Calculated properties

- Ru (P6₃/mmc), ordered alloy with Pd substituting for 1 of 16 Ru atoms, charge-neutral Ru₁₅Pd cell with P6̄m2 symmetry, under [0001] uniaxial tensile stress, remaining stresses zero: DFT-r2SCAN (remark: run without spin, though a magnetic state lies lower at the highest stress) lateral strain ε_lat parallel to [21̄1̄0] at 1% axial extension -0.2 %, lateral strain ε_lat parallel to [21̄1̄0] at 2.5% axial extension -0.5 %, lateral strain ε_lat parallel to [21̄1̄0] at 5% axial extension -1.0 %, lateral strain ε_lat parallel to [21̄1̄0] at 7.5% axial extension -1.4 %, lateral strain ε_lat parallel to [21̄1̄0] at 8.8% axial extension -1.6 %, lateral strain ε_lat parallel to [21̄1̄0] at 10% axial extension -1.9 %
- monoclinic HfO₂, La–Cu defect pair (La_Hf–Cuᵢ), M_tot = 1 μ_B at q = +1, M_tot = 0 μ_B at q = 0: HISS (remark: one vibration describes it poorly; the host also self-traps holes; from an extrapolated curve; such barriers missed their lab check, and real ones can be far lower) classical hole trapping barrier from configuration-coordinate potential energy curves, defect charge 0 before capture 0.50 eV
- polar orthorhombic (Pca21) ZrO2 with Mg on 6.25% of the cation sites and compensating vacancies on 3.12% of the O sites, (001) film at +2% biaxial strain, one quasi-random Zr30Mg2O62 cell, uniform polarization reversal with the polar and spacer layers swapping roles: HSE06 on r²SCAN+rVV10 geometries (remark: not checked against measurements; the path passes a structure below both polar states) barrier height for polarization switching 18.5 meV per formula unit
- gaseous AlH2(OiPr), name: dihydrido(isopropoxo)aluminium: G0W0@ωB97X-D3(BJ)//ωB97X-D3(BJ) (remark: not checked against measurements) binding energy of occupied level 8 counted down from the HOMO, degenerate levels counted once 14.2 eV, binding energy of occupied level 9 counted down from the HOMO, degenerate levels counted once 14.9 eV, binding energy of occupied level 10 counted down from the HOMO, degenerate levels counted once 15.5 eV, binding energy of occupied level 11 counted down from the HOMO, degenerate levels counted once 17.0 eV, binding energy of occupied level 12 counted down from the HOMO, degenerate levels counted once 19.5 eV, binding energy of occupied level 13 counted down from the HOMO, degenerate levels counted once 22.6 eV
- W (Im-3m), randomly placed S atoms on W sites, 3.0 per 100 lattice sites: DFT-PBEsol density of states at the Fermi level 0.46 states/(eV atom)
- reaction Ir(Me-amd)(CO)* → Ir(Me-amd)* + CO* on Si-terminated IrSi(011) (axes b < a < c) precovered with 15.3 Si per nm², 1.57 nm² cell, Me-amd: N,N'-dimethylacetamidinate: r²SCAN+rVV10//rev-vdW-DF2 (remark: this method puts whole depositions too far uphill; the surface itself rearranges; the layer rearranges into a higher form than its reference, and a lower one may exist; the layer is metastable) ΔE_rxn (species adsorbed separately) -0.28 eV
- cubic ScAl (Pm3̄m), vacancy-mediated migration of Ga, substitutional on the Al site, paired with V_Al: PBEsol on r²SCAN geometries (remark: not checked against measurements) impurity–vacancy binding energy (positive if attractive) 0.09 eV
- amorphous In-Ga-Zn oxide (In:Ga:Zn = 1:4:1), O atom (neighbours Ga at 1.88 Å (which has 4 O), Zn at 1.95 Å (3 O), In at 2.16 Å (5 O); 2.08 Å from the defect) at an O vacancy holding one H (charge -1; as H on metal; the missing O was bonded to 1 In, 1 Ga and 1 Zn; nearest metals Ga at 1.7 Å, In at 2.0 Å, Zn at 2.2 Å, Ga at 3.2 Å and Ga at 3.7 Å): r²SCAN ΔSCF (remark: not checked against measurements; a learned potential made the glass; metals trap two of the electrons, and in HSE06 such forms are almost never as stable as charge +1; without the cell's charged background, about 0.2 eV higher per unit of positive charge) XPS chemical shift ΔEb of the O 1s level relative to its mean in the defect-free film -0.72 eV
- otherwise clean silicon (001)-(2×1) surface, reaction F* + H* → HF(g) (recombinative desorption) at facing atoms of two dimer rows (Si-F and Ge-H), 2.36 nm² simulation cell: RPBE//r²SCAN+rVV10 (remark: r2SCAN+rVV10 missed its lab check on barriers; a bare dimer is flat rather than buckled in some state; a spin crossing wasn't calculated; a state with two lone dangling bonds may have a lower, spin-polarized form) barrier height 2.71 eV, reverse activation barrier measured from the adsorbed final state 0.54 eV
- outward diffusion of H at the ferromagnetic Co(0001) surface, the most weakly bound atom of an adsorbed layer of 14.7 H atoms/nm² (7 per cell), with the others left on the surface, from its most stable site 2.15 to 4.3 Å deep to that up to 2.15 Å deep: RPBE on rescaled rev-vdW-DF2 geometries (remark: not checked against measurements) zero-point-exclusive overall barrier height 0.59 eV
- h-BN-like ZnO with 25% Be substitution on the cation sublattice, layers constrained to be planar, on a wurtzite-phase (0001) template at 0% epitaxial strain, single quasirandom Zn₃₆Be₁₂O₄₈ supercell: r²SCAN+rVV10 mean Bader charge on Zn atoms 1.30 e, mean Bader charge on Be atoms 1.76 e, mean Bader charge on O atoms -1.42 e
- bare Cu(111), surface Cu atom (bonded to 9 Cu, and to As of the adsorbate; 0.1 Å above the adsorbate-free surface's top heavy atom) beside intact adsorbed AsMe3, coverage 1.14 per nm²: RPBE ΔSCF on r²SCAN+rVV10 geometries (remark: its lab check passed, but had no case like this) Cu 2p3/2 binding energy (referenced to the Fermi level, calibrated to one measured line) 933.01 eV, ΔEB(Cu 2p3/2) relative to the substrate line 0.20 eV
- Co(tmeda)Cl2 adsorbed on Si-terminated CoSi2(111) precovered with 8.1 H per nm², 1.49 nm² cell, tmeda: tetramethylethylenediamine: rev-vdW-DF2 (remark: an adsorbed state may be short-lived; it may split as it lands; the layer has a lower arrangement that the search missed) Bader charge on the adsorbate (net) -0.76 e, work function shift upon adsorption -0.76 eV, upper end of the adsorbate's harmonic vibrational spectrum 3059 cm-1
- Ni(dmap)2 adsorbed on Ni/Si-terminated NiSi(111), dmap: 1-dimethylamino-2-propoxide: rev-vdW-DF2 (remark: this method missed its lab check; some starts fell apart, so it may be short-lived) adsorption energy ΔE_ads (exothermic negative) -4.71 eV, ΔE_form, energy zero set by solid Ni and CH₄, H₂O, NH₃ and H₂ gases 5.10 eV
- 4H-SiC, Ti–O defect pair (Ti_Si–Oᵢ), 4H polytype, charge +1, spin 1/2, on the quasi-cubic site of Si, about Cs symmetry, nucleus: Si with 1 O at 1.69 Å and 3 C at 1.83 to 1.86 Å, 2.67 Å from the atom with the most spin: PBEsol on HSE06 geometries (remark: the isotropic part lacks core polarization) isotropic HFCC of ²⁹Si -16.0 MHz, ²⁹Si anisotropic hyperfine parameter b (with A∥ = a + 2b) -3.43 MHz
- MgO (Fm-3m), B on O's site, neutral, 3 unpaired electrons, 1e20 defects/cm³: PBEsol (partly with r²SCAN force constants) + T-matrix and Boltzmann transport (remark: the same calculation in r2SCAN missed its lab check; leaves out scattering by the defect's spin or reorientation) lattice thermal conductivity (T = 300 K, boundary mean free path Λb = 20 nm) 17.3 W/m·K, lattice thermal conductivity (T = 300 K, boundary mean free path Λb = 100 nm) 27.8 W/m·K, lattice thermal conductivity (T = 300 K, boundary mean free path Λb = 1000 nm) 37.5 W/m·K